Calculations on Rb3GeCl7 (space group P4/mbm) with r2SCAN+rVV10 yield a nearest neighbours (Ge–Cl) of 2.27 Å and a nearest neighbours (Rb–Cl) of 3.29 Å.